Computed values

crystal & space group & functional & result \\
\hline
AlSe & P63/mmc & r2SCAN+rVV10 & crystallographic density D_x 3.51 g/cm³; energy above the convex hull of competing phases 11 meV per atom; energy of cohesion 4.04 eV per atom \\
monoclinic barium uranium nitride Ba4UN4 (111) surface & #5 & DFT-r2SCAN & surface energy γ 0.30 J m⁻² \\